| formula | symmetry | case | functional | remark | result | measured |
|---|---|---|---|---|---|---|
| Mn2RuIr3 | P4/mmm | (103) surface | r2SCAN | - | work function Φ 5.1 eV | - |
| CeTaNb₂C₄ | R3̄m | - | r2SCAN | - | formation energy -0.6 eV/atom | - |
| Rb₂CdO₂ | Pbcn | - | r2SCAN | - | formation energy -1.2 eV/atom | - |
| Na₂O₂ | P6̄2m | (101̄2) face | PBEsol | may be polar | surface energy per unit area 0.7 J m⁻² | - |
| ZnS₂ | P4̄2₁m | - | HSE06 | - | calculated bandgap 3.1 eV | ZnS2 (Pa-3): band gap 2.7 eV |
| V5B12 | R-3m | (01-14) surface | r2SCAN | - | work function Φ 4.9 eV | - |
| Mg7Cd3Zn2As8 | Pmm2 | - | r2SCAN | - | shear modulus 25 GPa; E-modulus 64 GPa | - |
| Pr6Pt4Sn3 | I4/mcm | - | r2SCAN | - | formation energy -1.0 eV/atom | - |
| Ca₃BiI₃ | I4₁32 | - | r²SCAN+rVV10 | - | shear modulus 15 GPa; E-modulus 36 GPa | - |
| TlDy15O23(O2) | P1 | (-131) surface | r2SCAN | - | surface energy per unit area 1.1 J m⁻² | - |
| GdMo₅O₈ | P2₁/c | (011) face | r²SCAN+U | - | ΔE_ads(CO) at a metal/metalloid cation site -1.01 eV | - |
| Cu₂₄AsSe₉S₂ | P1 | - | r2SCAN | - | ρ 6.69 g cm⁻³; energy relative to the most stable decomposition products 37 meV/atom; D(E_F) 0.15 per eV per atom | - |
| MgGa₂SiN₄ | Pmn2₁ | C_N center | the study of a defect (r²SCAN+rVV10, against HSE06's band edges) | - | ΔH_f of the defect at E_F = E_VBM + E_g/2 in its most favorable growth limit 2.17 eV | - |
| Rh₅CuZnIn₅ | Pmn2₁ | non-spin-polarized | r²SCAN+rVV10 | - | ρ 10.66 g cm⁻³; cohesive energy (E_coh) 4.41 eV/atom; D(E_F) 0.386 per eV per atom | - |
| Mg₂AsN₃ | Cmc2₁ | - | r2SCAN | - | shear modulus 77 GPa; E-modulus 196 GPa | - |
| TlRhGeSeS3 | R-3 | - | HSE06 | - | calculated lowest direct bandgap 1.66 eV; calculated SOC-corrected band gap 1.49 eV | - |